Hg3ZnSeTe3 in #8 was studied in Stillinger-Weber (force field), where its volume equals 30.8 Å³ per atom. Within DFT (PBEsol), GaAlBAs3 in #44 is found to have a transverse speed of sound in a polycrystal of 3.328 km/s, an elastic Debye temperature of 408.3 K and a hole mass (harmonic mean over directions) of 0.173 m_e. Mg2GaAl2 intermetallic in #10 was studied in mBEEF, where its volume equals 18.3 Å³ per atom. Within DFT (PBEsol), Sn3Ge3S2Se2Te2 in #8 (remark: doubtful: the gap is so narrow that the bands may be crossed or inverted) is found to have a calculated band gap of 0.05 eV.